When Hg on C's site in C [Fd-3m] (charge 0, spin 1, about C2v symmetry, nucleus: C with 4 C at 1.53 to 1.58 Å, 3.8 Å from the atom with the most spin, mean of 2 alike) is calculated with DD-PBE0 on HSE06 geometries, the ¹³C Fermi contact term a is 6.11 MHz, the b(¹³C) (where A∥ = a + 2b) is 0.57 MHz and the atomic spin population (Voronoi partitioning) is 0.010 electrons. When the Ti–Cl complex (Ti$_{Si}$–Cl$_{C}$) in 4H-silicon carbide (4H polytype, charge +2, spin 1/2, on the quasi-cubic site of C and the quasi-cubic site of Si, about Cs symmetry, nucleus: C with 3 Si at 1.82 to 1.85 Å and 1 Ti at 2.03 Å, 2.03 Å from the atom with the most spin, mean of 2 alike) is calculated with DD-PBE0 on HSE06 geometries, the ¹³C Fermi contact term a is -7.82 MHz, the b(¹³C) (where A∥ = a + 2b) is 2.68 MHz and the atomic spin population (Voronoi partitioning) is 0.029 electrons.